Within r2SCAN+rVV10, a surface Rh atom (bonded to 9 Rh, and to Hf of the adsorbate; level with the adsorbate-free surface's top heavy atom) beside intact adsorbed HfCl4 on adsorbate-free Rh(111) (surface coverage 1.01 nm⁻²) is found to have a shortest Rh-Rh bond distance of 2.62 Å, an upper end of the Rh–Rh bond-length range of 2.80 Å and a d(Rh–Hf_ads) of 2.47 Å.